DFT results

Crystal & Symmetry & System & Method & Remark & Result \\
\hline
UGeO4 & I41/a & (001) surface, 8.2 Å film & PBEsol+SOC & - & ionization potential (IP) 4.23 eV \\
tetragonal GaMgPd$_2$Sr(100) surface & I$\bar{4}$m2 & 8.4 Å thick film & HISS+SOC & doubtful & density of states within about 0.2 eV of the Fermi energy 0.431 states/eV per atom \\